{"compound": "In8TeS2Se5", "space_group": "Pm", "system": "sheet, 2 layers", "method": "rVV10", "remark": "doubtful", "conduction band minimum below the vacuum level [eV]": 4.88}
{"compound": "r-BN", "system": "Si at the N position (SiN), 1 in 32", "method": "DD-RSH-CAM", "computed occupied-unoccupied gap [eV]": 2.789, "net spin magnetic moment per cell [Bohr magnetons]": 1, "largest atomic spin magnetic moment [Bohr magnetons]": 0.195}